ordered Hf0.5Zr0.5O2 in Pmmn, under biaxial strain of -0.8% in the (001) plane; DFT-LDA; theoretical band gap 4.1 eV
ZrTi3O8 in Cm, +2% uniaxial strain along [100]; rigid-ion Morse (force field); energy relative to the unstrained cell 1.529 meV/atom; uniaxial stress, positive in tension 1.938 GPa